Simulation summary

compound & symmetry & case & functional & remark & isotropic ⁶⁹Ga hyperfine coupling a [MHz] & axial ⁶⁹Ga hyperfine coupling b (A∥ = a + 2b) [MHz] \\
\hline
β-Ga2O3 & C2/m & Br on O's site, charge +2, spin 1/2, on the O site with 3 Ga at a mean 1.91 Å, about C1 symmetry, nucleus: Ga with 5 O at 1.90 to 2.05 Å and 1 Br at 2.64 Å, 4.91 Å from the atom with the most spin & DD-PBE0 on HSE06 geometries & this charge is never the stable one; the isotropic part lacks core polarization & -20.3 & 3.44 \\
wurtzite GaN & - & Ca_Ga–Mg_Ga pair, charge 0, spin 1, about C1 symmetry, nucleus: Ga with 4 N at 1.92 to 1.95 Å, 1.93 Å from the atom with the most spin & DFT-HSE06 & the isotropic part lacks core polarization & -51.2 & 0.60 \\
zincblende GaAs & F4̄3m & Co_Ga defect, charge -1, spin 3/2, about Td symmetry, nucleus: Ga with 4 As at 2.45 to 2.46 Å, 8.01 Å from the atom with the most spin, mean of 12 alike & DD-PBE0 on HSE06 geometries & the isotropic part lacks core polarization & 3.91 & 0.24 \\
InGaZnO₄ & P2/m & W_In–Fᵢ pair, Ga and Zn ordered in rows, charge +1, spin 1/2, on the In site with 6 O at a mean 2.19 Å, about Cs symmetry, nucleus: Ga with 5 O at 1.86 to 2.09 Å, 3.64 Å from the atom with the most spin & DD-PBE0 on HSE06 geometries & sensitive to the k-mesh; the isotropic part lacks core polarization & 10.9 & 0.55 \\
cubic GaP & - & Sb_Ga defect, charge -1, spin 1/2, about C3v symmetry, nucleus: Ga with 4 P at 2.36 Å, 8.34 Å from the atom with the most spin, mean of 3 alike & DFT-HSE06 & the isotropic part lacks core polarization & 34.3 & 1.28 \\